Computed values

Cr6Al2GaC3 [C2/m] by PBEsol => ΔH_mix relative to Cr₂AlC (R3̄m) and Cr₂GaC (R3̄m) -0.382 meV/atom, νH 0.302, isotropic aggregate VP 7.152 km s⁻¹, polycrystalline transverse sound velocity 3.810 km s⁻¹, Debye characteristic temperature from elastic data 570.7 K